{"compound": "clean Au(111)", "system": "reaction CoCp(CO)2 → Co(C5H5)(CO)* + CO* (dissociative adsorption), 1.16 nm² simulation cell", "method": "rev-vdW-DF2//r2SCAN+rVV10", "remark": "r2SCAN+rVV10 missed its lab check on barriers", "activation barrier (from the adsorbed state) [eV]": 0.78, "transition-state energy (relative to the separated reactants) [eV]": 0.00, "reverse barrier [eV]": 0.20, "overall barrier (largest rise from any state to a later one) [eV]": 0.78}